First-principles data

NdRbTe2 (R-3m) by r2SCAN + SOC -> intrinsic Seebeck coefficient at 600 K with DOS scattering 645 μV K⁻¹
Bi2Sr5OS (P4/mmm) by HSE06 + SOC -> intrinsic Seebeck coefficient at 600 K with DOS scattering 417 μV K⁻¹, intrinsic Seebeck coefficient at 900 K with DOS scattering 298 μV K⁻¹
Al2Se5 (C2/m) by HSE06 + SOC -> intrinsic Seebeck coefficient at 900 K with DOS scattering -936 μV K⁻¹
anti-Ruddlesden-Popper Ca4Sb2O (I4/mmm) by HSE06 + SOC -> intrinsic Seebeck coefficient at 600 K with DOS scattering -729 μV K⁻¹
AgCaSeF (P4/nmm) by HSE06 + SOC -> intrinsic Seebeck coefficient at 900 K with DOS scattering -1071 μV K⁻¹
Rh3HoC (Pm-3m) by HSE -> intrinsic Seebeck coefficient at 600 K with DOS scattering 32 μV K⁻¹
AuLaSb (P6_3/mmc) by r2SCAN + SOC (remark: The undoped crystal's own electrons and holes change the coefficient by 10 μV/K or more up to 10²⁰ per cm³ at 300 K, up to 10²⁰ at 600 K and up to 10²⁰ at 900 K, and the second set's often at heavier doping and lower temperature too. Those values, of which some even have their sign reversed, hang on the overlap, and on giving electrons and holes the same relaxation time. r2SCAN can close a real gap) -> intrinsic Seebeck coefficient at 300 K with DOS scattering -9 μV K⁻¹, intrinsic Seebeck coefficient at 600 K with DOS scattering 9 μV K⁻¹
PdBiSbO6 (P-31c) by r2SCAN + SOC (remark: The undoped crystal's own electrons and holes change the coefficient by 10 μV/K or more up to 10¹⁸ per cm³ at 900 K, and the second set's often at heavier doping and lower temperature too. Those values hang on the gap, and on giving electrons and holes the same relaxation time. r2SCAN usually makes a gap too narrow. HSE06 gives these bands a gap of 2.10 eV) -> intrinsic Seebeck coefficient at 600 K with DOS scattering -56 μV K⁻¹
Sn5Bi2S8 (P-3m1) by HSE06 + SOC -> intrinsic Seebeck coefficient at 900 K with DOS scattering 0 μV K⁻¹
WMoS4 (P-3m1) by HSE06 + SOC -> intrinsic Seebeck coefficient at 600 K with DOS scattering 626 μV K⁻¹
SrBa5Te6 (C2/m) by HSE06 + SOC -> intrinsic Seebeck coefficient at 900 K with DOS scattering -332 μV K⁻¹
VAg3Se3S (R3m) by HSE06 + SOC (remark: The electrons are so heavy that they may hop rather than move in bands, which the calculation assumes) -> intrinsic Seebeck coefficient at 900 K with DOS scattering 841 μV K⁻¹
In2BaO4 (P2_1/c) by r2SCAN + SOC -> intrinsic Seebeck coefficient at 900 K with DOS scattering -1016 μV K⁻¹
In4Sb2S9 (P-3c1) by r2SCAN + SOC (remark: The undoped crystal's own electrons and holes change the coefficient by 10 μV/K or more up to 10¹⁸ per cm³ at 900 K, and the second set's often at heavier doping and lower temperature too. Those values hang on the gap, and on giving electrons and holes the same relaxation time. r2SCAN usually makes a gap too narrow. HSE06 gives these bands a gap of 1.43 eV) -> intrinsic Seebeck coefficient at 600 K with DOS scattering -647 μV K⁻¹, intrinsic Seebeck coefficient at 900 K with DOS scattering -409 μV K⁻¹
AgPSe3 (C2/m) by HSE06 + SOC -> intrinsic Seebeck coefficient at 900 K with DOS scattering -356 μV K⁻¹
PbS (Cmcm) by HSE06 + SOC -> intrinsic Seebeck coefficient at 600 K with DOS scattering -7 μV K⁻¹
AlGaSbAs (R3m) by HSE06 + SOC -> intrinsic Seebeck coefficient at 300 K with DOS scattering -78 μV K⁻¹, intrinsic Seebeck coefficient at 600 K with DOS scattering -74 μV K⁻¹, intrinsic Seebeck coefficient at 900 K with DOS scattering -72 μV K⁻¹
TiSrBaSe4 (P2_1/m) by r2SCAN + SOC -> intrinsic Seebeck coefficient at 900 K with DOS scattering 435 μV K⁻¹
HfTe5 (Cmcm) by r2SCAN + SOC (remark: The undoped crystal's own electrons and holes change the coefficient by 10 μV/K or more up to 10¹⁹ per cm³ at 300 K, up to 10²⁰ at 600 K and up to 10²⁰ at 900 K, and the second set's often at heavier doping and lower temperature too. Those values, of which some even have their sign reversed, hang on the overlap, and on giving electrons and holes the same relaxation time. r2SCAN can close a real gap. HSE06 gives these bands a gap of 0.06 eV) -> intrinsic Seebeck coefficient at 300 K with DOS scattering 23 μV K⁻¹
Sr6GaN5 (P63/mcm) by HSE06 + SOC -> intrinsic Seebeck coefficient at 600 K with DOS scattering -976 μV K⁻¹
CdCu2SiSe2S2 (Fmm2) by HSE06 + SOC -> intrinsic Seebeck coefficient at 900 K with DOS scattering -1024 μV K⁻¹
BiAsSe3 (P2_1/m) by HSE06 + SOC -> intrinsic Seebeck coefficient at 300 K with DOS scattering -1022 μV K⁻¹
Bi4GeTe7 (P-3m1) by r2SCAN + SOC (remark: The undoped crystal's own electrons and holes change the coefficient by 10 μV/K or more up to 10¹⁹ per cm³ at 300 K, up to 10²⁰ at 600 K and up to 10²⁰ at 900 K, and the second set's often at heavier doping and lower temperature too. Those values hang on the gap, and on giving electrons and holes the same relaxation time. r2SCAN can close a real gap. HSE06 gives these bands a gap of 0.01 eV) -> intrinsic Seebeck coefficient at 300 K with DOS scattering -15 μV K⁻¹
BaSr2Sb2 (P-3m1) by r2SCAN + SOC (remark: The undoped crystal's own electrons and holes change the coefficient by 10 μV/K or more up to 10¹⁸ per cm³ at 900 K, and the second set's often at heavier doping and lower temperature too. Those values hang on the gap, and on giving electrons and holes the same relaxation time. r2SCAN usually makes a gap too narrow. HSE06 gives these bands a gap of 1.58 eV) -> intrinsic Seebeck coefficient at 600 K with DOS scattering -413 μV K⁻¹